Relaxed structures from a DFT study of these cases:
- an O vacancy with added S near the interface of amorphous La2O3 on amorphous SiO2
- an O vacancy near the interface of amorphous La2O3 on amorphous SiO2

They can include metastable forms and reference structures, such as a clean host or a free molecule. Learned potentials proposed many of the starting structures, and made any amorphous part.

A periodic cell (La36O123SSi35, charge +3, net moment 1 μB), relaxed in r2SCAN:
195
Lattice="11 0 0 0 11 0 0 0 26.0342" pbc="T T T"
Si 1.312 3.827 0.061
O 4.46 5.808 0.057
O 5.798 8.061 0.139
O 0.878 8.182 0.22
La 1.319 0.665 0.417
O 7.375 10.859 0.539
O 2.797 3.477 0.69
La 10.174 6.503 0.707
O 9.922 0.407 0.814
La 8.761 2.878 0.761
O 3.005 10.185 0.928
O 0.209 3.164 1.083
La 2.623 6.977 1.117
O 5.777 3.332 1.752
O 8.961 4.912 2.064
La 7.251 8.807 2.213
O 5.378 10.35 2.249
O 0.791 5.964 2.391
O 9.537 8.253 2.476
O 1.248 0.354 2.847
O 8.594 2.126 2.974
La 3.508 3.712 2.961
O 2.941 7.854 3.24
La 6.314 1.256 3.26
La 3.249 10.255 3.259
La 10.037 10.976 3.32
La 7.049 5.091 3.373
La 10.613 3.944 3.586
O 3.832 1.691 3.769
O 7.791 10.404 3.948
O 6.682 7.369 3.977
La 0.405 7.54 4.068
O 4.897 4.967 4.343
O 1.838 3.807 4.596
O 10.628 1.776 4.939
O 10.551 5.643 5.211
La 4.352 7.195 5.188
O 7.735 4.133 5.326
O 10.506 9.4 5.33
La 1.879 1.613 5.421
O 6.217 1.577 5.578
O 2.815 10.471 5.713
La 8.005 8.809 5.769
La 8.5 1.648 5.989
O 1.987 7.392 5.951
La 5.533 3.747 6.404
O 5.671 8.54 6.597
La 1.746 5.165 6.658
O 4.133 5.629 7.066
La 1.402 9.351 7.053
La 9.066 5.348 7.15
O 7.881 10.68 7.235
O 1.98 2.758 7.565
O 8.308 7.547 7.747
La 5.386 10.637 7.655
O 9.206 2.946 7.792
O 6.822 4.843 8.006
O 0.152 5.582 8.206
O 5.375 2.14 8.424
La 6.03 7.003 8.597
O 3.202 9.873 8.657
O 0.177 10.778 8.75
La 10.95 2.135 9.177
La 8.931 9.801 9.307
La 3.4 2.81 9.407
La 7.448 3.088 9.449
O 6.394 9.33 9.402
S 3.157 7.533 9.696
O 8.914 1.344 10.233
O 8.876 4.956 10.335
La 0.041 5.931 10.433
O 1.067 3.754 10.524
La 1.7 10.039 10.571
O 2.251 1.317 10.688
O 10.708 8.468 10.673
O 6.022 6.665 11.056
O 3.466 8.258 11.145
O 3.959 3.967 11.507
O 6.482 2.933 11.64
O 8.327 9.884 11.594
La 6.149 8.988 11.68
La 7.797 5.431 12.32
La 8.214 1.135 12.439
O 5.737 0.19 12.464
La 1.791 2.857 12.505
Si 5.194 3.452 12.458
La 4.013 6.301 12.656
O 10.236 6.296 12.855
La 9.952 8.778 12.907
O 1.282 9.69 12.949
O 10.955 1.589 12.966
O 1.678 5.322 12.984
O 8.722 3.41 13.323
O 5.627 4.744 13.318
O 4.44 2.307 13.378
O 7.817 7.676 13.384
Si 4.853 0.741 13.678
O 3.416 0.014 13.876
Si 0.379 5.742 13.866
O 5.332 7.783 13.892
O 9.509 10.808 14.106
Si 2.04 10.219 14.264
Si 10.634 0.918 14.421
Si 6.773 7.849 14.628
O 10.785 4.47 14.685
Si 9.407 3.568 14.769
O 0.81 6.944 14.91
O 1.031 0.275 15.033
O 5.834 0.72 14.973
O 2.496 8.927 15.153
O 9.935 2.121 15.324
O 7.007 9.334 15.251
O 3.365 6.316 15.363
O 8.265 4.323 15.679
Si 2.158 7.44 15.681
O 7.135 6.737 15.764
Si 6.473 10.649 16.015
O 5.559 4.758 16.206
Si 7.125 5.242 16.403
Si 4.124 5.408 16.561
O 7.705 0.342 16.79
O 3.025 4.283 16.958
O 5.272 10.249 17.012
O 2.026 7.506 17.288
O 0.895 2.85 17.753
O 4.359 6.449 17.781
O 7.513 5.213 17.99
Si 8.204 1.17 18.077
O 9.811 1.336 18.133
O 7.494 2.625 18.13
Si 2.335 3.451 18.166
Si 3.229 7.449 18.389
O 3.368 2.276 18.569
Si 5.102 9.87 18.564
O 3.85 8.883 18.704
Si 10.67 2.55 18.781
O 9.676 3.837 18.93
Si 8.053 3.96 18.873
O 6.496 9.182 19.074
O 4.785 0.202 19.427
O 7.784 0.424 19.441
O 1.967 4.378 19.449
Si 3.671 1.291 19.815
O 2.683 6.853 19.759
Si 7.576 9.946 20.012
O 9.019 9.237 20.213
O 2.32 0.529 20.276
O 0.251 2.16 20.255
O 7.483 4.013 20.396
Si 2.436 5.468 20.526
O 4.235 2.212 21.034
Si 1.009 1.005 21.109
O 0.311 8.207 21.127
O 3.8 4.887 21.18
Si 10.213 9.378 21.314
O 10.96 10.798 21.285
O 6.825 10.109 21.429
O 1.377 5.864 21.701
Si 4.293 3.552 21.919
Si 7.353 3.766 21.972
Si 1.28 7.426 22.158
O 2.83 7.988 22.174
O 1.584 1.545 22.532
O 7.927 2.324 22.488
O 5.793 3.797 22.462
O 8.079 4.962 22.778
O 9.498 9.213 22.756
Si 6.267 10.027 22.889
O 4.717 9.596 23.092
O 3.409 3.347 23.285
Si 3.84 8.248 23.381
O 6.331 0.478 23.626
O 0.751 7.71 23.668
Si 2.39 2.141 23.796
O 4.869 7.073 23.787
O 7.113 8.962 23.765
Si 7.534 1.575 23.873
Si 8.682 8.61 23.972
O 8.86 7.029 24.214
Si 8.213 5.526 24.275
O 8.808 0.775 24.507
O 0.925 10.295 24.631
O 2.98 8.542 24.747
O 3.333 1.264 24.789
O 1.242 2.819 24.762
Si 1.288 8.776 24.808
O 7.008 2.591 25.001
O 6.729 5.707 24.986
O 9.138 4.719 25.279
Si 5.496 6.758 25.277
O 9.13 9.253 25.4
La 4.948 3.553 25.577
O 1.173 5.383 25.801
Si 8.812 10.802 25.848
La 4.888 10.381 25.898

A periodic cell (La36O123SSi35, charge +3, net moment 1 μB), relaxed in r2SCAN:
195
Lattice="11 0 0 0 11 0 0 0 26.0342" pbc="T T T"
Si 1.343 3.799 0.076
O 4.483 5.783 0.057
O 5.805 8.042 0.133
O 0.883 8.14 0.217
La 1.321 0.638 0.391
O 7.379 10.852 0.528
O 2.82 3.443 0.722
La 10.199 6.435 0.705
O 9.925 0.377 0.826
La 8.773 2.848 0.773
O 3.016 10.166 0.921
O 0.222 3.138 1.077
La 2.652 6.956 1.107
O 5.82 3.306 1.776
O 8.993 4.842 2.078
La 7.286 8.792 2.187
O 5.387 10.34 2.26
O 0.857 5.867 2.394
O 9.541 8.098 2.454
O 1.263 0.371 2.798
O 8.678 2.075 3.012
La 3.523 3.682 3.006
O 2.914 7.858 3.227
La 10.082 0.015 3.348
La 6.351 1.228 3.28
La 3.242 10.264 3.251
La 7.068 5.103 3.365
La 10.672 3.883 3.594
O 3.857 1.663 3.839
O 7.838 10.365 3.904
O 6.689 7.381 3.969
La 0.44 7.457 4.022
O 4.91 4.98 4.34
O 1.894 3.781 4.679
O 10.706 1.72 5.02
O 10.581 5.593 5.178
La 4.37 7.234 5.181
O 7.75 4.123 5.303
O 10.536 9.327 5.34
O 6.257 1.536 5.579
La 1.967 1.61 5.552
La 8.011 8.803 5.747
O 2.75 10.388 5.725
La 8.54 1.691 6.036
O 1.976 7.357 5.958
La 5.576 3.775 6.426
O 5.697 8.556 6.605
La 1.846 5.144 6.748
La 1.234 9.307 6.957
La 9.123 5.368 7.086
O 4.234 5.75 7.062
O 7.997 10.689 7.208
La 5.515 10.724 7.626
O 2.159 2.783 7.653
O 8.349 7.544 7.704
O 9.252 3.03 7.798
O 6.885 4.893 7.95
O 0.194 5.596 8.225
O 5.669 2.184 8.343
La 6.11 7.014 8.576
O 0.237 10.764 8.692
O 3.584 10.96 9
La 0.001 2.181 9.203
La 8.96 9.864 9.322
La 3.613 2.212 9.45
O 6.477 9.308 9.389
La 7.52 3.199 9.487
S 2.903 7.4 9.631
O 8.925 1.354 10.211
O 8.676 5.197 10.373
La 10.874 5.991 10.458
La 1.737 10.152 10.514
O 10.702 8.534 10.663
O 1.868 1.397 10.802
O 0.518 3.787 10.753
O 3.374 8.223 10.925
O 5.894 6.702 11.061
O 3.827 3.858 11.454
O 6.372 2.885 11.591
O 8.318 9.924 11.602
La 6.156 9.024 11.659
La 8.199 1.167 12.429
Si 5.078 3.407 12.407
La 7.682 5.489 12.404
O 5.645 0.173 12.455
La 1.587 2.957 12.526
La 3.964 6.291 12.572
O 1.615 5.469 12.915
O 10.136 6.358 12.911
La 9.946 8.834 12.909
O 1.318 9.712 12.897
O 10.806 1.552 12.999
O 8.644 3.428 13.315
O 5.511 4.717 13.252
O 4.375 2.289 13.393
O 7.766 7.759 13.364
Si 4.816 0.743 13.702
Si 0.325 5.784 13.85
O 5.288 7.768 13.86
O 3.408 10.993 13.982
O 9.412 10.784 14.179
Si 2.008 10.212 14.265
Si 10.547 0.892 14.461
O 10.804 4.408 14.561
Si 6.716 7.881 14.613
Si 9.384 3.568 14.738
O 0.959 0.237 15.027
O 5.863 0.757 14.951
O 0.743 6.904 14.976
O 2.42 8.893 15.138
O 9.874 2.131 15.348
O 3.328 6.293 15.346
O 6.926 9.34 15.28
O 8.293 4.383 15.657
O 7.115 6.747 15.721
Si 2.12 7.409 15.688
Si 6.459 10.69 16.02
O 5.566 4.76 16.169
Si 7.123 5.263 16.385
Si 4.121 5.396 16.528
O 7.713 0.343 16.796
O 3.045 4.256 16.944
O 5.248 10.35 17.026
O 2.025 7.485 17.297
O 4.371 6.439 17.744
O 0.907 2.841 17.757
O 7.51 5.22 17.973
Si 8.209 1.175 18.081
O 9.817 1.336 18.146
O 7.503 2.633 18.117
Si 2.353 3.438 18.159
Si 3.251 7.44 18.371
O 3.38 2.261 18.573
Si 5.104 9.889 18.558
O 3.869 8.879 18.664
Si 10.677 2.556 18.782
O 9.685 3.848 18.91
Si 8.061 3.969 18.857
O 6.509 9.199 19.037
O 1.994 4.381 19.432
O 4.777 0.182 19.474
O 7.782 0.437 19.45
Si 3.666 1.283 19.828
O 2.738 6.851 19.757
Si 7.579 9.949 20
O 9.026 9.247 20.207
O 2.306 0.53 20.276
O 0.25 2.176 20.263
O 7.501 4.013 20.386
Si 2.459 5.467 20.515
O 4.227 2.207 21.046
Si 1.002 1.014 21.115
O 0.33 8.224 21.118
O 3.808 4.881 21.192
Si 10.218 9.383 21.312
O 10.947 10.814 21.298
O 6.816 10.072 21.416
O 1.381 5.867 21.67
Si 4.305 3.547 21.927
Si 7.37 3.758 21.962
Si 1.289 7.423 22.143
O 2.841 7.981 22.172
O 1.593 1.549 22.535
O 7.943 2.316 22.483
O 5.811 3.788 22.45
O 8.098 4.952 22.771
O 9.508 9.19 22.753
Si 6.28 10.001 22.885
O 4.728 9.578 23.11
O 3.434 3.341 23.301
Si 3.848 8.228 23.383
O 6.361 0.453 23.616
O 0.757 7.676 23.657
Si 2.415 2.13 23.796
O 4.877 7.049 23.782
O 7.125 8.928 23.753
Si 7.552 1.562 23.867
Si 8.695 8.585 23.97
O 8.88 7.006 24.227
Si 8.228 5.504 24.273
O 8.83 0.772 24.51
O 0.926 10.253 24.622
O 2.984 8.507 24.75
O 3.355 1.24 24.78
O 1.274 2.798 24.775
Si 1.291 8.735 24.804
O 7.016 2.571 24.998
O 6.745 5.688 24.982
O 9.142 4.682 25.276
Si 5.511 6.737 25.269
O 9.131 9.24 25.397
La 4.966 3.526 25.603
O 1.214 5.353 25.798
Si 8.82 10.789 25.843
La 4.9 10.367 25.899

A periodic cell (La36O123SSi35, charge +6), relaxed in r2SCAN:
195
Lattice="11 0 0 0 11 0 0 0 26.0342" pbc="T T T"
O 4.529 5.828 0.166
O 5.8 8.104 0.179
O 0.871 8.212 0.228
La 1.384 0.662 0.384
La 10.403 6.319 0.446
O 7.439 10.959 0.548
O 2.887 3.32 0.633
La 8.812 2.909 0.677
O 9.982 0.486 0.77
O 0.265 3.29 1.02
O 3.053 10.137 0.974
La 2.757 7.208 1.091
O 5.868 3.416 1.72
O 9.065 5.045 1.971
La 7.332 8.937 2.144
O 5.44 10.472 2.238
O 0.938 6.037 2.32
O 9.573 8.669 2.764
O 1.342 0.471 2.887
O 8.678 2.272 2.926
La 3.565 3.838 2.866
La 6.379 1.398 3.152
La 7.118 5.168 3.237
O 2.978 8.034 3.232
La 10.094 0.093 3.26
La 3.337 10.413 3.258
La 10.718 4.05 3.485
O 3.919 1.833 3.756
O 6.767 7.465 3.881
La 0.443 7.646 3.934
O 7.824 10.65 4.003
O 4.967 5.102 4.238
O 1.943 3.956 4.596
O 10.699 1.934 4.947
La 4.414 7.312 5.017
O 10.599 5.752 5.137
O 7.729 4.176 5.262
La 1.955 1.775 5.391
O 10.652 9.585 5.377
O 6.185 1.627 5.598
La 8.158 8.941 5.592
La 8.567 1.797 5.892
O 1.984 7.552 5.863
O 3.077 10.725 6.085
La 5.551 3.921 6.325
O 5.754 8.731 6.428
La 1.759 5.347 6.625
O 4.224 5.846 6.935
La 1.324 9.461 6.949
La 9.098 5.412 7.011
La 5.493 0.058 7.101
O 7.888 10.821 7.193
O 1.967 2.914 7.549
O 8.364 7.653 7.566
O 9.176 3.045 7.788
O 6.854 4.973 7.961
O 0.1 5.619 8.203
La 6.115 7.223 8.195
O 5.342 2.282 8.349
O 0.193 10.737 8.82
La 10.947 2.153 9.099
O 2.585 8.48 9.076
La 8.857 9.838 9.32
La 3.373 2.932 9.368
La 7.443 3.207 9.442
O 6.519 9.032 9.604
S 3.452 7.493 9.858
O 8.901 1.395 10.209
O 2.586 6.336 10.295
La 10.945 5.915 10.439
O 2.252 1.295 10.544
O 8.671 5.072 10.521
O 0.871 3.702 10.606
La 1.482 10.061 10.732
O 10.66 8.492 10.788
O 3.725 8.234 11.207
O 3.925 3.936 11.521
O 6.556 3.045 11.745
O 8.329 9.948 11.66
La 6.155 9.136 11.82
La 8.302 1.163 12.438
O 5.744 0.286 12.474
La 1.766 2.75 12.476
Si 5.185 3.512 12.471
La 7.956 5.222 12.646
O 0.025 1.374 12.983
O 10.277 6.24 12.999
La 3.675 6.26 12.975
La 9.889 8.732 13.026
O 1.295 9.566 13.03
O 5.549 4.913 13.216
O 1.624 5.078 13.322
O 7.713 7.612 13.278
O 9.047 3.338 13.36
O 4.503 2.379 13.462
Si 4.843 0.788 13.715
O 3.375 0.062 13.795
O 5.266 7.734 13.821
Si 0.34 5.696 14.107
O 9.489 10.759 14.194
Si 2.079 10.18 14.307
Si 10.668 0.814 14.49
Si 6.705 7.758 14.578
Si 9.457 3.495 14.921
O 5.764 0.621 15.027
O 0.851 6.998 14.985
O 1.05 0.171 15.109
O 10.635 4.613 15.079
O 2.612 8.919 15.191
O 6.967 9.243 15.184
O 10.053 2.062 15.387
O 3.353 6.335 15.48
O 8.071 4.116 15.565
O 7.118 6.583 15.625
Si 2.172 7.492 15.808
Si 6.417 10.521 16.036
O 5.472 4.71 16.232
Si 7.054 5.126 16.375
Si 4.068 5.371 16.676
O 7.631 0.22 16.83
O 2.934 4.279 17.009
O 5.221 10.021 16.99
O 2.037 7.575 17.396
O 0.881 2.747 17.756
O 7.533 5.127 17.92
O 4.327 6.397 17.892
Si 8.166 1.08 18.093
O 9.775 1.247 18.09
O 7.463 2.543 18.121
Si 2.283 3.396 18.211
Si 3.216 7.416 18.523
O 3.385 2.278 18.584
Si 5.117 9.784 18.586
Si 10.645 2.44 18.768
Si 8.041 3.881 18.848
O 9.658 3.737 18.908
O 3.882 8.812 18.89
O 6.538 9.125 19.048
O 4.833 0.184 19.342
O 7.799 0.366 19.485
O 1.875 4.298 19.499
Si 3.711 1.246 19.786
O 2.6 6.773 19.833
Si 7.597 9.871 20.017
O 2.362 0.474 20.233
O 0.224 2.039 20.233
O 9.035 9.162 20.225
O 7.454 4.002 20.357
Si 2.378 5.37 20.581
O 4.296 2.126 21.03
Si 1.039 0.913 21.068
O 3.77 4.788 21.17
O 0.283 8.085 21.172
Si 10.227 9.299 21.322
O 0.033 10.681 21.271
O 6.811 9.996 21.421
O 1.375 5.769 21.804
Si 4.314 3.473 21.899
Si 7.349 3.786 21.937
Si 1.272 7.345 22.204
O 2.817 7.933 22.22
O 1.615 1.476 22.486
O 7.958 2.365 22.47
O 5.798 3.782 22.462
O 8.031 5.031 22.718
O 9.502 9.212 22.774
Si 6.276 9.998 22.884
O 4.724 9.573 23.124
O 3.463 3.243 23.289
Si 3.836 8.23 23.405
O 6.362 0.472 23.58
Si 2.423 2.04 23.75
O 0.737 7.67 23.716
Si 7.555 1.583 23.827
O 7.114 8.966 23.813
O 4.853 7.058 23.86
Si 8.69 8.629 23.996
Si 8.209 5.548 24.22
O 8.878 7.043 24.25
O 8.84 0.803 24.469
O 0.904 10.307 24.628
O 3.334 1.127 24.747
O 1.293 2.745 24.731
O 2.966 8.569 24.761
Si 1.272 8.79 24.797
O 7.016 2.578 24.979
O 6.758 5.723 25.009
O 9.177 4.682 25.144
Si 5.53 6.779 25.331
O 9.133 9.285 25.429
La 4.999 3.614 25.475
O 1.413 5.35 25.705
La 4.911 10.433 25.844
Si 8.863 10.857 25.818
Si 1.446 3.787 26.022

A periodic cell (La36O123SSi35, charge +6), relaxed in HSE06:
195
Lattice="11 0 0 0 11 0 0 0 26.0342" pbc="T T T"
Si 1.471 3.775 0.025
O 4.532 5.864 0.177
O 5.814 8.13 0.174
O 0.865 8.172 0.212
La 1.386 0.635 0.379
La 10.424 6.276 0.454
O 7.439 10.957 0.55
La 8.833 2.903 0.703
O 2.913 3.334 0.675
O 9.977 0.483 0.784
O 0.282 3.285 1.046
O 3.061 10.122 0.971
La 2.748 7.21 1.101
O 5.874 3.431 1.752
O 9.096 5.017 1.993
La 7.348 8.957 2.158
O 5.444 10.478 2.24
O 0.935 6.051 2.335
O 1.342 0.426 2.853
O 8.675 2.263 2.942
La 3.614 3.813 2.907
O 9.578 8.681 2.857
La 6.393 1.385 3.17
O 2.989 8.033 3.239
La 3.338 10.406 3.234
La 10.114 0.097 3.268
La 7.153 5.162 3.254
La 10.764 4.07 3.502
O 3.917 1.802 3.77
O 6.78 7.451 3.84
La 0.478 7.643 3.966
O 7.824 10.64 3.982
O 5.018 5.081 4.254
O 1.983 3.959 4.617
O 10.735 1.936 4.927
La 4.473 7.306 4.996
O 10.66 5.747 5.167
O 7.792 4.223 5.291
La 1.985 1.78 5.405
O 10.737 9.574 5.403
O 6.25 1.668 5.586
La 8.204 8.948 5.57
La 8.614 1.854 5.882
O 2.04 7.535 5.886
O 3.085 10.752 6.112
La 5.625 3.961 6.352
O 5.801 8.745 6.388
La 1.817 5.355 6.649
O 4.315 5.887 6.902
La 1.396 9.451 6.941
La 9.157 5.447 7.032
La 5.598 0.05 7.081
O 7.963 10.844 7.121
O 8.358 7.638 7.524
O 2.031 2.901 7.566
O 9.249 3.068 7.801
O 6.916 5.005 7.981
O 0.178 5.733 8.235
La 6.133 7.265 8.201
O 5.421 2.263 8.341
O 0.235 10.702 8.794
La 10.986 2.111 9.115
O 3.014 8.551 9.244
La 8.877 9.878 9.292
La 3.43 2.742 9.359
La 7.497 3.23 9.431
O 6.573 9.2 9.464
S 3.196 7.161 9.851
O 8.937 1.375 10.197
O 2.197 1.212 10.54
La 10.916 5.881 10.479
O 4.583 7.172 10.522
O 0.883 3.701 10.582
O 8.684 5.065 10.568
O 10.567 8.533 10.748
La 1.448 9.945 10.68
O 2.268 7.158 11.072
O 3.911 3.894 11.45
O 8.28 9.925 11.636
O 6.525 2.966 11.663
La 6.175 9.069 11.677
O 5.639 0.149 12.417
La 8.265 1.135 12.405
La 1.763 2.722 12.449
Si 5.168 3.445 12.396
La 7.926 5.21 12.67
O 10.991 1.463 13.026
La 3.711 6.189 13.008
O 10.273 6.223 12.989
La 9.855 8.729 12.991
O 1.246 9.601 12.995
O 5.55 4.812 13.181
O 1.619 5.025 13.339
O 7.7 7.614 13.259
O 4.473 2.303 13.364
O 8.912 3.288 13.388
Si 4.8 0.716 13.669
O 3.322 0.041 13.83
O 5.257 7.741 13.768
Si 0.326 5.652 14.096
O 9.459 10.768 14.12
Si 2.011 10.171 14.302
Si 10.617 0.828 14.487
Si 6.683 7.774 14.551
Si 9.391 3.463 14.927
O 5.767 0.597 14.954
O 10.588 4.559 15.028
O 0.812 6.937 15.004
O 0.978 0.148 15.108
O 2.524 8.893 15.169
O 6.947 9.231 15.207
O 9.969 2.033 15.413
O 3.331 6.335 15.485
O 8.045 4.133 15.593
O 7.08 6.583 15.59
Si 2.125 7.465 15.807
Si 6.414 10.543 16.017
O 5.45 4.727 16.237
Si 7.029 5.147 16.382
Si 4.044 5.374 16.684
O 7.624 0.269 16.794
O 2.924 4.271 17.007
O 5.225 10.091 16.996
O 2.005 7.557 17.395
O 0.859 2.762 17.774
O 7.508 5.151 17.928
O 4.302 6.402 17.892
Si 8.148 1.102 18.083
O 9.755 1.267 18.123
O 7.454 2.567 18.134
Si 2.266 3.404 18.215
Si 3.196 7.427 18.512
O 3.357 2.284 18.598
Si 5.095 9.809 18.581
Si 10.626 2.463 18.788
O 3.853 8.835 18.83
O 9.644 3.764 18.911
Si 8.029 3.907 18.855
O 6.499 9.128 19.061
O 4.793 0.188 19.363
O 7.755 0.362 19.451
O 1.872 4.333 19.485
Si 3.682 1.259 19.803
O 2.615 6.796 19.842
Si 7.571 9.88 20.013
O 9.017 9.19 20.225
O 2.332 0.499 20.26
O 0.21 2.077 20.256
O 7.462 4.026 20.37
Si 2.367 5.392 20.578
O 4.275 2.143 21.038
Si 1.014 0.946 21.094
O 3.73 4.79 21.201
O 0.298 8.142 21.152
Si 10.216 9.327 21.316
O 10.993 10.726 21.287
O 6.798 10.021 21.421
O 1.349 5.806 21.78
Si 4.303 3.482 21.915
Si 7.343 3.808 21.947
Si 1.274 7.379 22.181
O 2.824 7.949 22.218
O 5.789 3.807 22.448
O 1.601 1.498 22.513
O 7.939 2.39 22.496
O 8.023 5.047 22.738
O 9.503 9.201 22.767
Si 6.28 10.002 22.889
O 4.73 9.582 23.145
O 3.486 3.23 23.32
Si 3.837 8.239 23.408
O 6.38 0.466 23.601
O 0.738 7.68 23.692
Si 2.434 2.037 23.773
O 7.122 8.954 23.791
Si 7.546 1.602 23.852
O 4.856 7.072 23.864
Si 8.694 8.629 23.994
Si 8.202 5.561 24.239
O 8.885 7.048 24.278
O 8.843 0.844 24.495
O 0.902 10.286 24.649
O 3.328 1.109 24.765
O 1.318 2.738 24.771
O 2.961 8.555 24.762
Si 1.271 8.77 24.794
O 6.999 2.581 25.01
O 6.752 5.742 25.022
O 9.152 4.685 25.169
Si 5.531 6.807 25.335
O 9.128 9.308 25.415
La 5.014 3.651 25.523
O 1.425 5.334 25.733
Si 8.859 10.871 25.822
La 4.921 10.433 25.858

A periodic cell (La36O123SSi35, charge +6), relaxed in HSE06:
195
Lattice="11 0 0 0 11 0 0 0 26.0342" pbc="T T T"
Si 1.433 3.791 0.015
O 4.522 5.856 0.151
O 5.816 8.119 0.168
O 0.872 8.178 0.213
La 1.368 0.654 0.375
La 10.366 6.329 0.475
O 7.429 10.942 0.562
La 8.828 2.902 0.682
O 2.886 3.377 0.66
O 9.97 0.475 0.778
O 0.267 3.26 1.042
O 3.04 10.159 0.961
La 2.713 7.147 1.096
O 5.831 3.416 1.747
O 9.056 5.012 1.985
La 7.313 8.93 2.161
O 5.421 10.457 2.231
O 0.889 6.042 2.327
O 9.559 8.652 2.778
O 1.315 0.423 2.871
O 8.652 2.244 2.909
La 3.581 3.778 2.9
La 6.377 1.371 3.132
La 10.077 0.074 3.248
La 7.108 5.154 3.244
O 2.968 8.006 3.224
La 3.311 10.384 3.219
La 10.716 4.045 3.483
O 3.892 1.771 3.762
O 6.743 7.438 3.858
La 0.429 7.632 3.957
O 7.804 10.63 3.983
O 4.967 5.075 4.244
O 1.932 3.922 4.589
O 10.674 1.906 4.923
La 4.411 7.285 5.006
O 10.618 5.723 5.137
O 7.738 4.182 5.262
La 1.923 1.748 5.378
O 10.654 9.55 5.395
O 6.199 1.643 5.551
La 8.147 8.948 5.599
La 8.563 1.796 5.883
O 1.985 7.53 5.866
O 3.042 10.731 6.11
La 5.573 3.93 6.327
O 5.736 8.728 6.415
La 1.758 5.324 6.606
O 4.222 5.819 6.907
La 1.328 9.434 6.948
La 5.481 0.075 7.012
La 9.106 5.394 6.994
O 7.863 10.813 7.171
O 1.956 2.883 7.535
O 8.335 7.584 7.48
O 9.183 3.019 7.778
O 6.862 4.959 7.967
O 0.108 5.627 8.181
La 6.131 7.212 8.175
O 5.349 2.25 8.309
O 0.19 10.72 8.815
La 10.949 2.129 9.089
O 2.64 8.503 9.116
La 3.381 2.852 9.326
La 7.46 3.191 9.423
La 8.863 9.859 9.363
O 6.614 8.897 9.673
S 3.473 7.486 9.88
O 8.907 1.364 10.197
O 2.571 6.371 10.324
La 10.953 5.893 10.407
O 2.229 1.273 10.516
O 8.697 5.036 10.516
O 0.854 3.689 10.578
La 1.478 10.047 10.707
O 10.646 8.512 10.778
O 3.794 8.197 11.221
O 3.941 3.877 11.451
O 6.57 3.011 11.692
O 8.344 9.953 11.678
La 6.195 9.105 11.855
La 8.311 1.163 12.433
La 1.779 2.764 12.43
Si 5.2 3.483 12.407
O 5.751 0.255 12.474
La 7.975 5.223 12.614
O 0.03 1.459 13.006
La 3.713 6.247 12.992
O 10.303 6.233 12.957
La 9.912 8.738 13.014
O 1.298 9.612 13.008
O 5.566 4.896 13.127
O 1.651 5.076 13.307
O 7.759 7.608 13.318
O 4.527 2.371 13.425
O 8.958 3.328 13.398
Si 4.858 0.783 13.707
O 3.392 0.064 13.812
O 5.314 7.699 13.837
Si 0.353 5.687 14.073
O 9.522 10.778 14.153
Si 2.079 10.199 14.298
Si 10.677 0.848 14.486
Si 6.742 7.761 14.609
Si 9.44 3.498 14.934
O 5.783 0.633 15.016
O 10.636 4.599 15.026
O 0.845 6.987 14.964
O 1.056 0.192 15.098
O 2.583 8.918 15.171
O 6.97 9.257 15.198
O 10.038 2.067 15.4
O 3.343 6.339 15.472
O 8.097 4.147 15.624
O 7.15 6.614 15.68
Si 2.155 7.49 15.794
Si 6.44 10.551 16.039
O 5.487 4.752 16.225
Si 7.069 5.153 16.411
Si 4.072 5.386 16.672
O 7.663 0.258 16.808
O 2.962 4.274 17.006
O 5.257 10.079 17.014
O 2.019 7.57 17.38
O 0.876 2.784 17.769
O 4.317 6.42 17.878
O 7.518 5.141 17.963
Si 8.182 1.097 18.091
O 9.788 1.272 18.122
O 7.478 2.557 18.14
Si 2.292 3.409 18.209
Si 3.206 7.437 18.502
O 3.367 2.271 18.588
Si 5.11 9.809 18.597
Si 10.651 2.471 18.79
O 3.858 8.844 18.834
O 9.66 3.762 18.93
Si 8.044 3.893 18.874
O 6.506 9.123 19.089
O 4.812 0.191 19.373
O 7.789 0.357 19.457
O 1.904 4.331 19.485
Si 3.694 1.259 19.803
O 2.621 6.801 19.828
Si 7.585 9.881 20.026
O 9.024 9.176 20.237
O 2.35 0.492 20.265
O 0.239 2.079 20.253
O 7.462 4 20.382
Si 2.386 5.4 20.573
O 4.276 2.158 21.032
Si 1.029 0.941 21.093
O 3.757 4.813 21.197
O 0.305 8.138 21.155
Si 10.226 9.326 21.321
O 0.002 10.725 21.28
O 6.816 10.052 21.432
O 1.365 5.805 21.774
Si 4.306 3.495 21.911
Si 7.344 3.793 21.958
Si 1.282 7.377 22.183
O 2.829 7.949 22.213
O 1.607 1.492 22.515
O 7.937 2.374 22.505
O 5.791 3.798 22.464
O 8.031 5.033 22.738
O 9.516 9.207 22.775
Si 6.278 10.009 22.892
O 4.729 9.583 23.134
O 3.469 3.253 23.306
Si 3.842 8.237 23.402
O 6.359 0.468 23.616
O 0.75 7.683 23.694
Si 2.427 2.056 23.771
O 4.866 7.073 23.85
O 7.123 8.961 23.788
Si 7.536 1.593 23.861
Si 8.694 8.631 23.989
Si 8.204 5.559 24.235
O 8.879 7.049 24.262
O 8.827 0.826 24.501
O 0.917 10.29 24.647
O 3.33 1.147 24.773
O 1.3 2.756 24.757
O 2.974 8.554 24.763
Si 1.283 8.774 24.796
O 6.997 2.581 25.015
O 6.752 5.736 25.016
O 9.159 4.698 25.173
Si 5.529 6.8 25.324
O 9.125 9.295 25.418
La 4.993 3.639 25.51
O 1.359 5.35 25.736
Si 8.846 10.856 25.83
La 4.901 10.422 25.852
